Computed values

a-InGaZnO (In:Ga:Zn = 1:4:1) with one O atom replaced by N, charge -1, as a nitride ion, with N bonded to Ga at 1.89 Å, Ga at 1.90 Å, Ga at 1.91 Å by r2SCAN (remark: a learned potential made the glass) -> highest local vibrational mode frequency of the defect (harmonic, frozen host) 711 1/cm, Bader charge on that N atom -1.63 e